Computed values

Crystal  Symmetry  Case  Theory  Remark  Result
Hf4NbN4  #87  (001) face  r2SCAN meta-GGA  on (001), nearest to Hf  ΔE‡_diss(NH3*, r²SCAN) 0.89 eV; ETS for NH3 dissociation in r2SCAN -0.1 eV
YNiSi  #62  (101) face  r2SCAN meta-GGA  on (101), N next to Y, H to Ni and Y  ΔE‡_diss(NH3*, r²SCAN) 0.58 eV; r2SCAN dissociative adsorption energy of NH3 (adjacent fragments) -1.52 eV; ETS for NH3 dissociation in r2SCAN -0.387 eV
LiLa3Te4  I4/mmm  (100) surface  r2SCAN meta-GGA  on (100), next to La  ΔE‡_diss(NH3*, r²SCAN) 1.66 eV; dissociative adsorption barrier of gas-phase NH3 (r2SCAN) 0.80 eV; r2SCAN dissociative adsorption energy of NH3 (adjacent fragments) -0.61 eV; ETS for NH3 dissociation in r2SCAN 0.797 eV
B2 LaZn  -  (110) face  r2SCAN meta-GGA  on (110), N next to La, H to La and Zn  ΔE‡_diss(NH3*, r²SCAN) 0.93 eV; dissociative adsorption barrier of gas-phase NH3 (r2SCAN) 0.20 eV; r2SCAN dissociative adsorption energy of NH3 (adjacent fragments) -1.62 eV; ETS for NH3 dissociation in r2SCAN 0.199 eV
Zr6Cu7Zn16  #225  (100) face  r2SCAN meta-GGA  on (100), N next to Zr, H to Cu and Zr  ΔE‡_diss(NH3*, r²SCAN) 0.91 eV; ETS for NH3 dissociation in r2SCAN -0.175 eV
InTi3N2  P63/mmc  (10-10) surface  r2SCAN meta-GGA  on (10−10), next to Ti  ΔE‡_diss(NH3*, r²SCAN) 0.91 eV; r2SCAN dissociative adsorption energy of NH3 (adjacent fragments) -1.67 eV; ETS for NH3 dissociation in r2SCAN -0.016 eV
SrCuSn3  Cmmm  (131) surface  r2SCAN meta-GGA  on (131), N next to Sr, H to Sn and Sr  ΔE‡_diss(NH3*, r²SCAN) 1.54 eV; dissociative adsorption barrier of gas-phase NH3 (r2SCAN) 0.75 eV; ETS for NH3 dissociation in r2SCAN 0.75 eV
Cu4Si  #87  (121) face  r2SCAN meta-GGA  on (121), next to Cu  ΔE‡_diss(NH3*, r²SCAN) 1.64 eV; dissociative adsorption barrier of gas-phase NH3 (r2SCAN) 0.97 eV; r2SCAN dissociative adsorption energy of NH3 (adjacent fragments) -0.07 eV; ETS for NH3 dissociation in r2SCAN 0.974 eV
Pr4Sb3Se  #13  (10-1) face  r2SCAN meta-GGA  on (10−1), N next to Pr, H to Pr and Sb  ΔE‡_diss(NH3*, r²SCAN) 1.70 eV; dissociative adsorption barrier of gas-phase NH3 (r2SCAN) 0.78 eV; r2SCAN dissociative adsorption energy of NH3 (adjacent fragments) 0.63 eV; ETS for NH3 dissociation in r2SCAN 0.777 eV
Ti4ZnN2  #63  (130) face  r2SCAN meta-GGA  on (130), next to Ti  ΔE‡_diss(NH3*, r²SCAN) 0.57 eV; ETS for NH3 dissociation in r2SCAN -0.562 eV
Ca9Sn3O2  #164  (0001) face  r2SCAN meta-GGA  on (0001), N next to Ca, H to Ca and Sn  ΔE‡_diss(NH3*, r²SCAN) 0.63 eV; ETS for NH3 dissociation in r2SCAN -0.4 eV; r2SCAN dissociative adsorption energy of NH3 (adjacent fragments) -1.61 eV
cubic antiperovskite Ca3SnO  -  (100) face  r2SCAN meta-GGA  on (100), N next to Ca, H to O  ΔE‡_diss(NH3*, r²SCAN) 0.28 eV; ETS for NH3 dissociation in r2SCAN -0.564 eV; r2SCAN dissociative adsorption energy of NH3 (adjacent fragments) -1.01 eV